First-principles data

r2SCAN shifted to the HSE06 gap+SOC run on Bi3YO4Cl4 (space group #25) finished: RI at 589 nm (along a) = 2.43, b-axis refractive index at 589 nm = 2.44, refractive index n_c at 589 nm = 2.26